[r2SCAN meta-GGA] ScHf2Sn2 in P4/mbm: states at the Fermi level per eV per atom of its element (Sc 3d) = 1.12, states at the Fermi level per eV per atom of its element (Hf 5d) = 0.95, states at the Fermi level per eV per atom of its element (Sn 5s) = 0.007, states at the Fermi level per eV per atom of its element (Sn 5p) = 0.15
[r2SCAN meta-GGA] Y8Pt in P-62m: states at the Fermi level per eV per atom of its element (Y 4d) = 0.90, states at the Fermi level per eV per atom of its element (Pt 5d) = 0.082
[r2SCAN meta-GGA] Sc8Rh in I4/mmm: states at the Fermi level per eV per atom of its element (Sc 3d) = 0.92, states at the Fermi level per eV per atom of its element (Rh 4d) = 0.16
[r2SCAN meta-GGA] Ba4InO in I4_1/a: states at the Fermi level per eV per atom of its element (Ba 5d) = 0.61, states at the Fermi level per eV per atom of its element (In 5s) = 0.020, states at the Fermi level per eV per atom of its element (In 5p) = 0.91, states at the Fermi level per eV per atom of its element (O 2p) = 0.049
[r2SCAN meta-GGA] Mo2CoRh5 in Amm2: states at the Fermi level per eV per atom of its element (Mo 4d) = 0.76, states at the Fermi level per eV per atom of its element (Co 3d) = 0.64, states at the Fermi level per eV per atom of its element (Rh 4d) = 0.60
[r2SCAN meta-GGA] La6Rh3Cu in P21/m: states at the Fermi level per eV per atom of its element (La 5d) = 0.70, states at the Fermi level per eV per atom of its element (La 4f) = 0.066, states at the Fermi level per eV per atom of its element (Rh 4d) = 0.11, states at the Fermi level per eV per atom of its element (Cu 3d) = 0.049
[r2SCAN meta-GGA] YRhPdSn in F-43m: states at the Fermi level per eV per atom of its element (Y 4d) = 0.44, states at the Fermi level per eV per atom of its element (Rh 4d) = 0.79, states at the Fermi level per eV per atom of its element (Pd 4d) = 0.32, states at the Fermi level per eV per atom of its element (Sn 5s) = 0.049, states at the Fermi level per eV per atom of its element (Sn 5p) = 0.54
[r2SCAN meta-GGA] Y2IrSi3 in P6_3/mmc: states at the Fermi level per eV per atom of its element (Y 4d) = 0.31, states at the Fermi level per eV per atom of its element (Ir 5d) = 0.26, states at the Fermi level per eV per atom of its element (Si 3p) = 0.14